{"compound": "InGaZnO4 (amorphous, surface OH: 6.9 nm⁻²)", "system": "band of the symmetric Si-O stretch of O bonded to Ga and Si (mixed with the bend of OH bonded to Ga and In; Ga-O stretch of O bonded to Ga and Si; one mode per cell) at the reacting site after the step O-H* + O-SiH3* → (O)2SiH2* + H2 (earlier: SiH3(NiPr2) binds at O-H and loses NiPr2 as HNiPr2), 1.2 nm² per periodic cell", "method": "DFT (PBEsol)", "remark": "not checked against measurements; one small patch, and a learned potential made the glass; the product may have lower forms", "infrared intensity per cell for polarization perpendicular to the surface [km/mol]": 44}
{"compound": "hydroxylated wurtzite ZnO(0001), with 5.6 bridging OH per nm²", "system": "Si atom (in SiH3; bonded to 3 H, and to O of the surface) of the adsorbed product of the step O-H* + SiH3(NiPr2) → O-SiH3* + HNiPr2, coverage 0.92 per nm²", "method": "r2SCAN ΔSCF on r2SCAN+rVV10 geometries", "remark": "its lab check passed, but had no case like this; the slab has an unscreened polarization field; the slab's own field lowers the top's lines by roughly 0.2 eV against the substrate's; the product may have lower forms", "Si 2p3/2 binding energy (referenced to the vacuum level of the adsorbate-free surface, calibrated to one measured line) [eV]": 104.62}
{"compound": "oxygen vacancy (V_O) in the vicinity of the SiO2/Si(110) interface", "system": "2.4 Å into the amorphous SiO2 from interface 1, site bonded to 2 Si, EF at the VBM of Si, vs. O2 molecules", "method": "r2SCAN meta-GGA", "remark": "one site in one model; not converged with the cell's size; not checked against measurements", "ΔEf, charge state +2 [eV]": 8.11}
{"compound": "Ge interstitial in a-W36Si14N50", "system": "initially placed in the largest voids and relaxed, averaged over sites", "method": "RPBE on r2SCAN geometries", "remark": "the same calculation in r2SCAN missed its lab check; a learned potential made the glass; the glass settled further at some sites; single hops understate the barrier to diffusion", "lowest single-hop migration barrier [eV]": 1.08, "solution energy at the transition state of the lowest-barrier hop (bulk Ge reference) [eV]": 1.87}
{"compound": "Si(110), with one H on each top Si atom", "system": "etch step (*Si)(*SiH)2Si• + F2(g) → (*Si)(*SiH)2SiF + F(g) (the dangling bond taking F from F2), 1.25 nm² cell", "method": "r2SCAN+rVV10", "remark": "this method missed its lab check on barriers; no saddle was found; semilocal DFT tends to lower or remove radicals' barriers", "energy barrier measured from the path's initial state [eV]": 0.00}
{"compound": "the reaction Si2H6* → SiH3SiH2* + H* on Ru/Si-terminated CsCl-type RuSi(110) precovered with 14.4 Si per nm²", "system": "0.97 nm² cell", "method": "harmonic transition-state theory on optB88-vdW//rev-vdW-DF2", "remark": "the same calculation in rev-vdW-DF2 missed its lab check on clean surfaces' barriers; the surface itself rearranges", "base-10 logarithm of the per-site reverse rate constant in s⁻¹ at 300 °C and unit coverages": 1.7}
{"compound": "dissociation of adsorbed HCl into adsorbed Cl and H on Si-terminated Mo3Si(110) precovered with 8.9 Cl per nm²", "system": "slab cell with a surface area of 1.35 nm²", "method": "optB88-vdW//rev-vdW-DF2", "remark": "the same calculation in rev-vdW-DF2 missed its lab check on clean surfaces' barriers; the layer rearranges into a higher form than its reference, and a lower one may exist; the clean surface's value is doubtful", "transition-state destabilisation relative to the clean surface, both energies referenced to the gas (positive = less stable) [eV]": 1.40}
{"compound": "O vacancy with added F near the Al2O3/GaN(0001) interface", "system": "depth 1.1 Å in a-Al2O3 from interface 2 with the N face (000-1) of GaN", "method": "HSE06 hybrid DFT", "remark": "one site in one model; the defect moves or rebonds away from this site; not checked against measurements", "ΔE_rxn for passivation at EF = (EC + EV)/2 of GaN (molecular F2 reservoir, negative = exothermic) [eV]": -5.94, "reaction energy of passivation by HF with 1/2 H2 released (negative if exothermic), EF at mid-gap of GaN [eV]": -3.03}
{"compound": "4H-SiC", "system": "pair made of a Sc-for-Si substitution and a vanadium-for-Si substitution, 4H polytype, charge -1, spin 1/2, on the quasi-cubic site of Si and the quasi-cubic site of Si, about C1 symmetry, nucleus: C with 2 Si at 1.82 to 1.83 Å, 1 V at 1.88 Å and 1 Sc at 2.12 Å, 1.88 Å from the atom with the most spin", "method": "HSE06 hybrid DFT", "¹³C Fermi contact term a [MHz]": -25.5, "¹³C anisotropic hyperfine parameter b (A∥ = a + 2b) [MHz]": -4.13, "N↑ − N↓ in the atom's Voronoi cell [electrons]": -0.037, "s contribution to the site's PAW-sphere spin magnetisation [electrons]": -0.004, "p contribution to the site's PAW-sphere spin magnetisation [electrons]": -0.031}
{"compound": "amorphous Ga-Zn-O with Ga:Zn = 1:5", "system": "Zn atom (with a share of the trapped electrons; neighbours O at 1.92 and 2.05 Å; nearest metal Zn at 2.41 Å; 1.84 Å from the defect) at an O vacancy holding one H (charge -1; as H on metal; the missing O was bonded to 4 Zn; nearest metals Zn at 1.6 Å, Zn at 1.8 Å, Zn at 1.8 Å, Zn at 2.5 Å and Zn at 3.4 Å)", "method": "HSE06 ΔSCF on r2SCAN geometries", "remark": "not checked against measurements; a learned potential made the glass; metals trap two of the electrons, and in HSE06 such forms are almost never as stable as charge +1; without the cell's charged background, about 0.2 eV higher per unit of positive charge", "ΔEB(Zn 2p) with respect to the pristine-film Zn average [eV]": 0.12}
{"compound": "short-circuited Ru/wz-Al0.67Sc0.33N/Ru heterostructure with all layers (0001)-oriented", "system": "8 cation planes thick, ordered alloy with zigzag chains of the rarer cation, hcp Ru strained to fit the film, abrupt single-domain model, polarized from bottom to top, with one N moved from the film's outermost layer into the electrode at the bottom interface, one per 83 Å², neutral cell, planes counted from the interface that the polarization points away from", "method": "r2SCAN+rVV10", "remark": "not checked against measurements", "out-of-plane polar displacement of cations relative to anions in cation layer 7 [Å]": 0.50, "out-of-plane polar displacement of cations relative to anions in cation layer 8 [Å]": 0.55}
{"compound": "dissociation of adsorbed CoH(PF3)4 into adsorbed Co(PF3)4 and H on CH3-precovered Co/Si-terminated CoSi(100) (5.1 CH3/nm²)", "system": "slab cell with a surface area of 1.56 nm²", "method": "harmonic transition-state theory on RPBE//rev-vdW-DF2", "remark": "the barrier may be too high, as the path starts above the reactants' lowest state; may be too fast, as any rise to the separated fragments isn't counted", "log₁₀ of the reaction probability per gas-surface collision at 300 °C, without blocking by the layer": -23.2}
{"compound": "transition state of oxygen in-diffusion at the Al–Ni-terminated NiAl(110) surface", "system": "the least strongly bound of 5.7 O/nm² adsorbed atoms (4 per cell), the others staying on the surface, on the path between its preferred site in the top 2.15 Å and its preferred site 2.15 to 4.3 Å below the surface", "method": "rev-vdW-DF2", "vertical position of O above the clean surface's outermost atoms [Å]": -1.92, "nearest-neighbor O–Ni distance [Å]": 1.91, "nearest-neighbor O–Al distance [Å]": 1.97, "shortest distance from this oxygen atom to another oxygen atom of the layer [Å]": 3.24, "Bader charge on O [e]": -1.62}
{"compound": "O vacancy with 2 N in place of 2 O beside it near the interface of orthorhombic Hf0.5Zr0.5O2(100) on amorphous SiO2", "system": "in o-Hf0.5Zr0.5O2, 0.3 Å away from interface 1", "method": "HSE06 hybrid DFT", "remark": "one site in one model", "net spin magnetic moment in charge state +4 [μ_B]": 2, "peak single-atom spin from Hirshfeld population analysis, on N, in the +4 charge state [μ_B]": 1.11}
{"compound": "titanium replacing one tantalum atom 0.9 Å below the nitrogen-terminated (10-11) face of ε-phase TaN", "method": "r2SCAN+rVV10 on rescaled rev-vdW-DF2 geometries", "remark": "the same calculation in rev-vdW-DF2 missed its lab check on pure metals", "energy to replace one tantalum atom with titanium using the elemental solids as reservoirs [eV]": -0.81, "E_segr from a like site at 3.3 Å depth to this site (negative if exothermic) [eV]": -0.06}
{"compound": "cubic AuAl2", "space_group": "Fm-3m, cubic", "system": "freestanding (100) thin film (t = 0.5 nm), 3 atomic layers, Al-terminated on both sides, T = 300 K, transport along [011]", "method": "RPBE on rescaled r2SCAN geometries", "remark": "not checked against measurements", "ballistic conductance per unit width at E − EF = -0.2 eV [G₀/nm]": 5.53, "ballistic conductance per unit width at E − EF = -0.1 eV [G₀/nm]": 6.10, "ballistic conductance per unit width at E − EF = +0.1 eV [G₀/nm]": 7.12, "ballistic conductance per unit width at E − EF = +0.2 eV [G₀/nm]": 7.01}
{"compound": "gaseous Pt(cod)(OH)2", "system": "cod: 1,5-cyclooctadiene", "method": "ωB97X-D3(BJ)", "dipole moment [D]": 4.20}
{"compound": "reaction CH* → C* + H* on Al-terminated Al3Ti(110) precovered with 10.7 C per nm²", "system": "slab cell with a surface area of 1.4 nm²", "method": "optB88-vdW//rev-vdW-DF2", "remark": "the same calculation in rev-vdW-DF2 missed its lab check on clean surfaces' barriers; the layer has a lower arrangement that the search missed; the surface itself rearranges; counts from the reactant's rearranged layer; may include a further rebuilding of the surface", "transition-state destabilisation relative to the clean surface, both energies referenced to the gas (positive = less stable) [eV]": -0.16}
{"compound": "beta-Si3N4", "system": "Pd-for-Si substitution, charge 0, spin 1, about C1 symmetry, nucleus: N with 2 Si at 1.69 Å and 1 Pd at 1.95 Å, 1.95 Å from the atom with the most spin", "method": "r2SCAN on HSE06 geometries", "remark": "the ground state is unsure; in a test radical the isotropic part was over 25% off the all-electron value", "isotropic hyperfine parameter A_iso of ¹⁴N [MHz]": 7.35, "¹⁴N anisotropic hyperfine constant b (A∥ = a + 2b) [MHz]": 5.08}
{"compound": "2H-MoTe2", "system": "Sc-for-Mo substitution", "method": "DD-RSH-CAM", "remark": "this method missed its lab check", "q_max (stable charge states) [e]": 0.00, "lowest stable charge state [e]": -2}
{"compound": "H-passivated Si(110)", "system": "reaction H* + H* → H2(g) (recombinative desorption) at two top atoms that face each other across a trough (Si-H and Ge-H), in-plane supercell area 1.25 nm²", "method": "transition-state theory on rev-vdW-DF2//r2SCAN+rVV10", "remark": "r2SCAN+rVV10 missed its lab check on barriers", "log10 of the rate coefficient for crossing the barrier, in s⁻¹, at 400 °C": -0.2, "log10 of the rate coefficient for crossing the barrier, in s⁻¹, at 600 °C": 3.2, "log10 of the rate coefficient for crossing the barrier, in s⁻¹, at 800 °C": 5.4, "log10 of the rate coefficient for crossing the barrier, in s⁻¹, at 1000 °C": 6.8}
{"compound": "HfSiO4", "space_group": "I41/amd", "system": "P on Si's site next to a vacancy of Si, charge -3, atom: O with 1 P at 1.54 Å and 2 Hf at 2.19 to 2.40 Å, 1.5 Å from the defect", "method": "PBEsol ΔSCF on r2SCAN geometries", "remark": "such values missed their lab check", "ΔEB(O 1s) relative to the perfect crystal [eV]": 0.42}
{"compound": "O3 adsorbed on GaAs(110), with one OH on each top Ga and one H on each top As", "system": "coverage 0.74 per nm², intact", "method": "r2SCAN+rVV10", "remark": "the surface is metastable, as it has a lower form; at best metastable, as a reacted form is lower in r2SCAN+rVV10; a bond of the surface opens", "net Bader charge of the adsorbate [e]": -1.35, "adsorption-induced vacuum level shift [eV]": 0.37}
{"compound": "amorphous In-Ga oxide (In:Ga = 3:1)", "system": "O atom (bonded to 3 In and 1 Ga; 2.80 Å from the defect) at an O vacancy (charge 0; the missing O was bonded to 3 In and 1 Ga; nearest metals In at 1.5 Å, In at 2.4 Å, Ga at 2.5 Å, In at 2.6 Å and In at 2.8 Å)", "method": "LAK on r2SCAN geometries", "remark": "such values missed their lab check; a learned potential made the glass; it may ionize in a larger cell; includes a lasting rearrangement of the glass; the sign means little, as η is near 1", "nuclear quadrupole coupling constant C_Q of ¹⁷O [MHz]": -2.74}
{"compound": "α-quartz SiO2(10-10) with 7.6 vicinal OH/nm²", "system": "In atom (bonded to 3 C, and to O of the surface) of intact adsorbed InMe3, θ = 0.76 nm⁻²", "method": "HSE06 ΔSCF on r2SCAN+rVV10 geometries", "remark": "not checked against measurements", "ΔBE(In 3d5/2) vs. In bonded to 3 C in InMe3(g) [eV]": -0.94}
{"compound": "cubic RhAl", "space_group": "Pm-3m, cubic", "method": "r2SCAN meta-GGA", "⟨q_Bader⟩ (Rh) [e]": -2.14, "⟨q_Bader⟩ (Al) [e]": 2.14}
{"compound": "2H-AlN", "system": "Cr-for-Al substitution, +1 charge state, spin-1, near-C_3v symmetry", "method": "r2SCAN on HSE06 geometries", "N↑ − N↓ summed over all Al atoms [electrons]": 0.07, "N↑ − N↓ summed over all Cr atoms [electrons]": 1.93, "N↑ − N↓ summed over all N atoms [electrons]": 0.00}
{"compound": "H interstitial in an amorphous Sn-Zn mixed oxide (Sn:Zn = 1:2 by moles of metal)", "system": "averaged across samples, EF at the CBM, relative to half the H2 energy", "method": "DD-PBE0", "remark": "a learned potential made the glass; the activation energy is too high, to judge by measurements on In-Ga-Zn oxides", "ΔEf(min) + ΔEm(long-range) for charge state +1 [eV]": 0.54}
{"compound": "zircon (ZrSiO4)", "system": "H interstitial defect, net spin moment: 1 μB for charge 0, 0 μB for charge -1, metastable defect configuration for charge 0", "method": "HISS", "remark": "one charge is never the lowest (negative U); such values missed their lab check", "reorganization energy in charge state 0, from the optimized geometry of charge state -1 [eV]": 2.23, "reorganization energy in charge state -1, from the optimized geometry of charge state 0 [eV]": 2.77}
{"compound": "wurtzite GaN", "space_group": "P63mc", "system": "Fe on Ga's site next to interstitial N, charge +2, spin 2, about C1 symmetry, nucleus: Fe with 5 N at 1.93 to 2.04 Å, part of the defect and with the most spin", "method": "PBEsol on HSE06 geometries", "remark": "may be spin-contaminated", "N↑ − N↓ in the atom's Voronoi cell [electrons]": 3.252}
{"compound": "dissociation of adsorbed CH3OH into adsorbed CH3O and H on Mo(321) with 1.2 preadsorbed ethylbenzene molecules per nm²", "system": "1.67 nm² cell, PhEt: ethylbenzene", "method": "harmonic transition-state theory on r2SCAN+rVV10//rev-vdW-DF2", "remark": "the same calculation in rev-vdW-DF2 missed its lab check on clean surfaces' barriers", "200 °C forward rate constant, log10(k/s⁻¹)": 11.9, "300 °C forward rate constant, log10(k/s⁻¹)": 12.1, "400 °C forward rate constant, log10(k/s⁻¹)": 12.3, "base-10 logarithm of the per-site reverse rate constant in s⁻¹ at 300 °C and unit coverages": -6.5}
{"compound": "cubic TiC", "space_group": "Fm-3m, cubic", "system": "Fe diffusing by the vacancy mechanism, replacing titanium, with a titanium-site vacancy as its partner", "method": "PBEsol on r2SCAN geometries", "remark": "the same calculation in r2SCAN missed its lab check; an upper bound; a lower path may be missing", "activation energy of diffusion at a fixed vacancy concentration [eV]": 5.63}